- amorphous La2Si2O7, reaction Si-O + NH3 → Si-NH2 + H-O of one molecule with one Si-O bond, at one 1.62 Å bond picked for a low transition state, with the attacked Si bonded to 4 O, and the leaving O to 1 Si and 2 La at angles of 85° and 125° to the bond: transition-state theory on r²SCAN+rVV10 (remark: not checked against measurements; a learned potential made the glass; other bonds change too; the search is unsure in glasses with a metal; the highest of 3 saddles; includes the molecule's move from another atom, where it may react more easily; a higher saddle may lie on the way; no tunnelling or back reaction) log10 of the rate constant in s⁻¹ (once the molecule is beside the bond, 400 °C) 1.6, log10 of the rate constant in s⁻¹ (once the molecule is beside the bond, 900 °C) 6.4
- H out-diffusion at the Ru(10-11) surface, 7 H per cell (10.6 nm⁻²), the most weakly bound one diffusing out from its most stable site within 2.15 Å depth to the most stable surface site while the others stay on the surface, no tunneling: RPBE + harmonic transition-state theory on rescaled rev-vdW-DF2 geometries and vibrations (remark: not checked against measurements; the saddle leads to a state with another adatom moved) log10 of the rate constant in s⁻¹ (200 °C) 9.9, log10 of the rate constant in s⁻¹ (300 °C) 10.5, log10 of the rate constant in s⁻¹ (400 °C) 10.9